Formula	Space group	System	Functional	Remark	Electronic DOS in a window of about ±0.4 eV centered on the Fermi energy [states/eV per atom]
CaLaPd2As2	P-3m1	neutral As-site vacancy, periodic cell with 24 atoms	r²SCAN	doubtful	0.310
TaSi6C7	R3m	Ge substituting for C (site 7 of 7), 3.57% Ge	r²SCAN	-	0.148
LaRhPF	P4/nmm	neutral F-site vacancy, periodic cell with 32 atoms	r²SCAN+D3(BJ)-ATM+SOC	-	0.503
WVS2Se2	P1	neutral vanadium-site vacancy (next to 1 S and 5 Se), periodic cell with 24 atoms	r²SCAN-L	-	0.390